DFT results

When cubic gallium mononitride is calculated with HSE06+D3, the formation energy is -0.6 eV/atom. In the lab, GaN (P63mc) shows a formation enthalpy of -160 kJ/mol.

We ran r²SCAN+rVV10 on quicksilver (#225) and found that its formation energy is 0.0 eV/atom.

When Cr2GeO5 (C2/c) is calculated with r2SCAN meta-GGA, the formation energy is -2.2 eV/atom.

We ran r²SCAN+U on LiCaMg4Cr4Si5O20(AsO4) (I-4c2) and found that its formation energy is -2.8 eV/atom.

We ran r2SCAN meta-GGA on SrPd2Pt3 (#191) and found that its formation energy is -0.6 eV/atom.

We ran r2SCAN meta-GGA on Ni3Co5Te16 (#10) and found that its formation energy is -0.2 eV/atom.

When Mg4IrGeB2 (#140) is calculated with r2SCAN meta-GGA, the formation energy is -0.2 eV/atom.

When ordered NaIn0.5Ga0.5Se2 (#10) is calculated with HSE06 hybrid DFT, the formation energy is -0.9 eV/atom.

When Rb3GdHf2O4N2 (#12) is calculated with r2SCAN meta-GGA, the formation energy is -2.3 eV/atom.

When Sn2GeI6 (Fddd) is calculated with r²SCAN+rVV10, the formation energy is -0.4 eV/atom.

We ran r²SCAN+rVV10 on CsLaZnTe3 (Cmcm) and found that its formation energy is -1.4 eV/atom.

We ran r²SCAN+rVV10 on Na2Pb2TeSe2 (R-3m) and found that its formation energy is -0.8 eV/atom.

When ScV2O4 (#141) is calculated with r2SCAN meta-GGA, the formation energy is -2.9 eV/atom.

When Ag3Ge5As6 (I-43m) is calculated with r2SCAN meta-GGA, the formation energy is 0.0 eV/atom.

When La7GaN4 (P4/mmm) is calculated with r2SCAN meta-GGA, the formation energy is -1.1 eV/atom.

When La6TaN8 (#225) is calculated with r2SCAN meta-GGA, the formation energy is -1.4 eV/atom.